AgBi6S9 [C2/m] by r2SCAN+rVV10 -> K_0 51 GPa
ClISn [Pnma] by r2SCAN+rVV10 -> mass per unit volume 4.90 g/cm³, formation energy ΔE_cp relative to the most competing phases -17 meV per atom, E_coh 2.94 eV atom⁻¹
CaAl2S4 (calcium thioaluminate) [Fddd] by DFT-HSE06 -> net spin moment 0.00 μB per atom
Bi2Mg4O9 [P-3c1], In on Bi's site by the study of a defect (r2SCAN, against HSE06's band edges) -> E_f(defect) at E_F = (E_V + E_C)/2 for the most favorable chemical potentials 3.06 eV
Li3SmCl6 [R3] by r2SCAN+rVV10 -> shear modulus μ 13 GPa, modulus of elasticity in tension 35 GPa
PdSi (palladium monosilicide) [P213] by DFT-r2SCAN -> heat of formation -0.30 eV atom⁻¹ [expt.: PdSi (Pnma): formation enthalpy -57.8 kJ/mol, or -0.3 eV/atom]
AgNbO3 (silver metaniobate) [Cmcm] by DFT-HSE06 -> calculated band-gap energy 2.36 eV [expt.: AgNbO3 (phase not stated): band gap 2.8 eV (approximate)]
Au11GaLa [C2/m] by DFT-r2SCAN -> mean atomic volume 19.1 Å^3/atom
SrGa2O4 (strontium gallate) [Pnma] by DFT-r2SCAN -> heat of formation -2.36 eV atom⁻¹
pavonite (AgBi3S5) by r2SCAN+rVV10 -> formation energy of the most stable exchange antisite pair 0.08 eV
Sm11Y5O24 [P1] by DFT-r2SCAN -> mean atomic volume 15.9 Å^3/atom
S2TeZn3 [Cc] by r2SCAN+rVV10 (remark: no self-trapped carrier was found) -> energy gain upon hole self-trapping 0.00 eV
Al9BaNi2 [P6/mmm] by DFT-r2SCAN -> net transport spin polarization along the majority-spin direction 0.00 %, minimum plasma energy ħω_p over all directions 3.78 eV, plasma frequency maximized over polarization directions 4.32 eV, ρλ 19.6 10⁻¹⁶ Ω m², ρλ along the best axis 16.7 10⁻¹⁶ Ω m², ρ_0λ along the worst transport axis 21.5 10⁻¹⁶ Ω m²
pseudobrookite-type cobalt dititanate by r2SCAN+U+rVV10 -> shear modulus μ 70 GPa, modulus of elasticity in tension 187 GPa
realgar (arsenic monosulfide) [P21/c], H in an interstitial position by the study of a defect (r2SCAN+rVV10, against HSE06's band edges) -> E_f(defect) at E_F = (E_V + E_C)/2 for the most favorable chemical potentials 1.33 eV
ZnTe [P6422], Cu on Zn's site by a hydrogen-like model (on r2SCAN+rVV10's band mass) (remark: a hydrogen-like estimate) -> acceptor level position above E_v 0.02 eV, depth of the deepest CTL from the closest band edge 0.02 eV
La2Ni2Te [P63/mmc] by r2SCAN+rVV10 -> shear modulus μ 20 GPa, modulus of elasticity in tension 55 GPa
Sc3SbTe2 [Immm] by the RPA on formation and cohesion (on r2SCAN's orbitals) -> compound formation energy from RPA total energies -1.20 eV atom⁻¹, RPA atomization energy per atom 4.37 eV atom⁻¹
Er4O12Zr3(1-20) slab [P-1] by DFT-r2SCAN -> surface energy γ 1.15 J m-2
Cu2HgO4 [I41/a] by r2SCAN+rVV10 -> mass per unit volume 8.50 g/cm³, formation energy ΔE_cp relative to the most competing phases -12 meV per atom, E_coh 3.53 eV atom⁻¹
C2Nb3Sn2Ti [P3m1] by DFT-r2SCAN -> K_0 151 GPa
Al3InSb4 [P-43m] by r2SCAN+rVV10 -> heat of formation -0.22 eV atom⁻¹
Sc2NiSi2 [C2/m] by r2SCAN+rVV10 -> mean atomic volume 16.0 Å^3/atom
Sc4TlAl [P-6m2] by DFT-PBEsol -> K_0 74 GPa